r2SCAN, without spin-orbit coupling, averaged at 300 K, over all directions predicts that hexagonal Al₄GeC₄ in P6₃mc has a mean hole effective mass mh* of 2.04 m₀. r2SCAN, averaged at 300 K, over all directions predicts that orthorhombic Na₂TiP₂ in Ibam has a mean hole effective mass mh* of 0.70 m₀. r2SCAN, averaged at 300 K, over all directions predicts that tetragonal CaB₂C₂ in I4/mcm has a mean hole effective mass mh* of 0.54 m₀. r2SCAN+rVV10, averaged at 300 K predicts that orthorhombic perovskite sodium zinc fluoride has a mean hole effective mass mh* of 1.92 m₀. r2SCAN, averaged at 300 K, over all directions gives monoclinic SrB₂S₄ in P2₁/c a mean hole effective mass mh* of 1.66 m₀.